First-principles data

At the DFT-r2SCAN level, F on O's site in amorphous In-Ga-Zn oxide (In:Ga:Zn = 1:1:4) (at an O site originally bonded to Ga at 1.82 Å, Zn at 1.90 Å, Zn at 1.94 Å) (remark: a learned potential made the glass; not checked against measurements; one site in one model) shows a Fermi level, counted upwards from the conduction band minimum, at which the ion takes two electrons and parts into a neutral O vacancy and a distant ion (charge +1) of 0.77 eV. According to r²SCAN+rVV10, the band of the Ga-O stretch of OH bonded to Ga (one mode per cell) at the reacting site after the step O-MoO2Cl* + H2O → O-MoO2(OH)* + HCl (earlier: MoO2Cl2 binds at O-H and loses Cl as HCl) on amorphous InGaZnO4 with 6.9 OH per nm² (1.2 nm² cell) (remark: one small patch, and a learned potential made the glass; the product may have lower forms) has a mean length of the stretching bonds of 1.863 Å and a Cartesian force constant between the bond's two atoms (along the bond) of 12.7 eV/Å². At the DFT-r2SCAN level, an O atom (bonded to 4 In; 2.82 Å from the defect) at an O vacancy holding one H (charge +1; as H on metal; the missing O was bonded to 4 In; nearest metals In at 2.0 Å, In at 2.3 Å, In at 2.4 Å, In at 2.8 Å and In at 4.0 Å) in In2O3 in the amorphous phase (remark: not checked against measurements; a learned potential made the glass; without the cell's charged background, about 0.2 eV higher per unit of positive charge; with the core hole its sign may differ) shows an initial-state O 1s binding-energy shift (relative to its element's mean in the defect-free film) of -0.12 eV and an initial-state O 1s binding-energy shift (relative to the same atom without the defect) of 0.14 eV. At the DFT-HSE06 level, vanadium substituting for silicon in sinoite (Si2N2O) (charge -1, spin 1, about C1 symmetry, nucleus: Si with 1 O at 1.63 Å and 3 N at 1.67 to 1.74 Å, 3.0 Å from the atom with the most spin) shows a net spin on the atom (in its Voronoi cell) of 0.008 electrons, a net s spin on the atom (in its PAW sphere) of 0.002 electrons, a net p spin on the atom (in its PAW sphere) of 0.003 electrons and a net d spin on the atom (in its PAW sphere) of 0.001 electrons.